According to MACE-MPA-0 (machine-learned potential), Gd2CoGa4Al4 (P4/mmm) (+1.2% shear strain between [110] and [001]) has an E$_{strained}$ − E$_{unstrained}$ of 0.496 meV/atom and a τ of 0.722 GPa.
According to PBE+U, Cu2MnFeO4 (C2/c) has a largest atomic spin magnetic moment of 4.470 μB.
At the r2SCAN+rVV10 level, Cr2OSI2 (Pmm2) shows an average volume per atom of 23.2 Å^3/atom.
According to LAK, ordered Ge$_{0.5}$Sn$_{0.5}$HfC (P3m1, no. 156) has a calculated band gap of 0.00 eV.